At the DFT (r2SCAN) level, ScVGe (P-62m, #189) (no spin) shows a heat of formation of -0.6 eV atom⁻¹.
According to DFT (r2SCAN), Au2NiGe (P2_1, #4) (no spin) has a heat of formation of -0.1 eV atom⁻¹.
According to DFT (r2SCAN), La3ScNi3Pt (Pmm2) has a heat of formation of -0.5 eV atom⁻¹.
According to DFT (r2SCAN), Ti2Ir2Au2Al (I4/mmm, #139) has a heat of formation of -0.8 eV atom⁻¹.
At the DFT-PBEsol level, Ca2Rh6B (Fm-3m, #225) shows a heat of formation of -0.3 eV atom⁻¹.
At the DFT (r2SCAN) level, YCo4B4 (P42/nmc) shows a heat of formation of -0.4 eV atom⁻¹.
According to r²SCAN+U, AgVO3 (R3m) has a heat of formation of -1.6 eV atom⁻¹.
At the r²SCAN+rVV10 level, RuSn2H6 (Fm-3m) shows a heat of formation of 0.2 eV atom⁻¹.
According to hybrid DFT (HSE06), LiAgGeF6 (P-31c, #163) has a heat of formation of -2.4 eV atom⁻¹.
According to DFT (r2SCAN), SrCo7Si3 (P4/nmm, #129) has a heat of formation of -0.3 eV atom⁻¹.
At the r²SCAN+rVV10 level, Tl2YSb4O12Cl (Cm, #8) shows a heat of formation of -1.7 eV atom⁻¹.
At the DFT (r2SCAN) level, Ti2Re2AlC3 (P6_3/mmc, #194) shows a heat of formation of -0.5 eV atom⁻¹.